Calculated properties

crystal, symmetry, case, theory, remark, result
B19 WIr, Pmma, "(110) surface, 5.9 Å film", vdW-DF-C09, doubtful: it includes the strain energy of another functional's geometry, surface energy 4.2 J m-2
ordered W0.75Mo0.25S0.75Te1.25, #1, "H_i^{0}, 24-atom supercell, referenced to the pure elements", MACE-MPA-0 (machine-learned potential), doubtful: it includes the strain energy of another functional's geometry, E_form 0.4 eV
InAl5P3Sb3, #156, "Pb_In, 1 out of 4", r2SCAN meta-GGA, doubtful, substitution energy 1.1 eV
Ba4PdCuZn2, #187, -, DFT (PBEsol), -, elastic stiffness coefficient c33 21.17 GPa; elastic stiffness coefficient c44 4.75 GPa; VRH Poisson's ratio 0.325; longitudinal sound speed in the polycrystalline material 2.333 km/s; S-wave velocity of the polycrystalline material 1.188 km/s; elastic Debye temperature θD 120.5 K
MgGeO3, #11, "freestanding sheet, 2-layer", mTASK, -, ionisation energy 8.2 eV
BaCo2F6, #162, "(11-20) facet, t_film = 5.3 Å", PET-OMat-S (machine-learned potential), -, surface energy 0.4 J m-2
Ta5Mo2, -, "thin film exposing the (0001) face, approx. thickness: 13 Å, orientation: {111} (parent cubic basis), substitution: W for outermost Ta", r2SCAN meta-GGA, -, N(E) within ~0.2 eV of EF 0.904 states/eV per atom
Zr3GeO8, #121, "Au_Zr (8-fold site), 1 out of 6", mBJ, -, total spin magnetic moment of the cell 1 μB; maximum atom-resolved spin moment 0.341 μB
CaPtSiGe2, #107, "(100) facet, t_film = 4.4 Å", PET-MAD-S 1.6 (machine-learned potential), -, surface energy 0.9 J m-2
IrCo4Pt, #164, -, DFT (PBEsol), -, N(E) within ~0.2 eV of EF 1.083 states/eV per atom; spin polarization near the Fermi level -35.34 %; G_Hill 132.9 GPa; polycrystalline Young's modulus (Hill) 340.3 GPa; elastic stiffness coefficient c11 496.5 GPa; elastic stiffness coefficient c12 177.8 GPa
pyrite-type RuO2, -, "Bi_Ru, doped with 25% bismuth", WC, -, N(E) within ~0.4 eV of EF 0.595 states/eV per atom
La2AgCu3Al4, #115, "Pt_Ag, 1 out of 4", PET-OMat-S (machine-learned potential), -, substitution energy -1.8 eV